formula; system; method; remark; result
amorphous indium-zinc oxide (2:1 In:Zn); "O atom (bonded to 1 In and 2 Zn; 3.24 Å from the defect) at an O vacancy with one H 4.4 Å away (charge -1; as H on metal; the missing O was bonded to 2 In and 2 Zn; the metals nearest to the vacant site are In at 1.8 Å, In at 2.0 Å, Zn at 2.2 Å, Zn at 3.2 Å and In at 3.5 Å)"; HSE06 on r2SCAN geometries; "such values missed their lab check; a learned potential made the glass; the structure isn't a minimum in HSE06; it may ionize in a larger cell; metals trap two of the electrons, and in HSE06 such forms are almost never as stable as charge +1"; ¹⁷O C_Q 5.01 MHz
amorphous In-Ga-Zn-O (In:Ga:Zn = 1:1:2); "O atom (bonded to 1 Ga and 2 Zn; 2.90 Å from the defect) at an O vacancy holding two H (charge +2; as one H on metal and a hydroxyl; the missing O was bonded to 1 Ga and 2 Zn; nearest metals Ga at 1.9 Å, Zn at 2.0 Å, Zn at 2.5 Å, Ga at 3.3 Å and Zn at 3.4 Å)"; r²SCAN; "such values missed their lab check; a learned potential made the glass"; "¹⁷O C_Q 4.16 MHz; EFG tensor asymmetry 0.48"
amorphous gallium-zinc oxide (1:1 Ga:Zn); "O atom (bonded to 3 Ga; 2.92 Å from the defect) at interstitial H (charge -1; as a hydroxyl; nearest metals Zn at 2.4 Å, Ga at 2.5 Å, Ga at 2.6 Å, Zn at 2.6 Å and Ga at 2.9 Å)"; r²SCAN; "such values missed their lab check; a learned potential made the glass; metals trap two of the electrons"; "¹⁷O C_Q 5.37 MHz; EFG tensor asymmetry 0.48"
amorphous InGaZnO4 (cooled at 270 K/ps); "O atom (bonded to 2 In and 1 Zn; 2.78 Å from the defect) at two interstitial H from a split H2 (charge 0; as one H on metal and a hydroxyl; the metals nearest to either H are Zn at 1.7 Å, In at 2.1 Å, Zn at 2.5 Å, Zn at 2.5 Å and In at 2.7 Å)"; LAK on r2SCAN geometries; "such values missed their lab check; a learned potential made the glass"; ¹⁷O C_Q 4.23 MHz
amorphous In-Ga-Zn-O (In:Ga:Zn = 10:1:1); "O atom (of a hydroxyl; neighbours Zn at 2.00 Å (which has 5 O), In at 2.26 Å (6 O), In at 2.33 Å (6 O); H at 0.979 Å; 0.98 Å from the defect) at an O vacancy holding two H (charge +2; as one H on metal and a hydroxyl; the missing O was bonded to 3 In and 1 Ga; nearest metals Ga at 1.8 Å, In at 2.2 Å, In at 2.5 Å, In at 2.8 Å and In at 3.6 Å)"; r²SCAN; "such values missed their lab check; a learned potential made the glass; includes a lasting rearrangement of the glass"; "¹⁷O C_Q -6.46 MHz; EFG tensor asymmetry 0.07"
amorphous In-Ga-Zn oxide (In:Ga:Zn = 2:3:1); O atom (bonded to 3 Ga and 1 Zn at 1.87 to 2.50 Å), defect-free, quenched sample 4; r2SCAN with semicore states; "such values missed their lab check; a learned potential made the glass"; ¹⁷O C_Q 4.54 MHz
amorphous indium-gallium oxide (1:2 In:Ga); O atom (bonded to 1 In and 3 Ga at 1.90 to 2.15 Å), no defects, quench #7; LAK on r2SCAN geometries; "such values missed their lab check; a learned potential made the glass; the sign means little, as η is near 1"; ¹⁷O C_Q -3.26 MHz
amorphous indium-zinc oxide (1:2 In:Zn); O atom (bonded to 2 In and 2 Zn at 2.04 to 2.21 Å), no defects, quench #4; LAK on r2SCAN geometries; "such values missed their lab check; a learned potential made the glass"; ¹⁷O C_Q 1.72 MHz
amorphous In-Ga-Zn-O (In:Ga:Zn = 1:3:6); "O atom (neighbours Ga at 1.84 Å (which has 4 O), Zn at 1.91 Å (4 O), Zn at 1.96 Å (4 O); 3.57 Å from the defect) at an O vacancy holding one H (charge -1; as H on metal; the missing O was bonded to 2 Ga and 1 Zn; nearest metals Ga at 1.7 Å, Zn at 1.9 Å, Ga at 2.5 Å, Zn at 3.2 Å and Ga at 3.3 Å)"; HSE06 on r2SCAN geometries; "such values missed their lab check; a learned potential made the glass; it may ionize in a larger cell; metals trap two of the electrons, and in HSE06 such forms are almost never as stable as charge +1"; "¹⁷O C_Q 3.34 MHz; EFG tensor asymmetry 0.21"
amorphous indium-gallium oxide (2:1 In:Ga); O atom (bonded to 1 In and 2 Ga at 1.98 to 2.05 Å), no defects, quench #8; LAK on r2SCAN geometries; "such values missed their lab check; a learned potential made the glass"; ¹⁷O C_Q 4.92 MHz
amorphous In-Ga-Zn-O (In:Ga:Zn = 3:1:2); "O atom (bonded to 1 In and 2 Ga; 2.30 Å from the defect) at interstitial H (charge -1; as a hydroxyl; nearest metals Zn at 2.4 Å, Zn at 2.5 Å, Ga at 2.9 Å, Ga at 3.2 Å and In at 3.3 Å)"; r²SCAN; "such values missed their lab check; a learned potential made the glass; it may ionize in a larger cell; metals trap two of the electrons, and in HSE06 such forms are almost never as stable as charge +1; includes a lasting rearrangement of the glass"; "¹⁷O C_Q 4.48 MHz; EFG tensor asymmetry 0.66"
amorphous In-Ga-Zn-O (In:Ga:Zn = 3:1:1); "O atom (bonded to 3 In; 2.14 Å from the defect) at interstitial H (charge -1; as a hydroxyl; nearest metals Ga at 2.5 Å, In at 2.6 Å, In at 2.6 Å, Ga at 2.6 Å and In at 3.1 Å)"; HSE06 on r2SCAN geometries; "such values missed their lab check; a learned potential made the glass; metals trap two of the electrons, and in HSE06 such forms are almost never as stable as charge +1"; ¹⁷O C_Q 4.44 MHz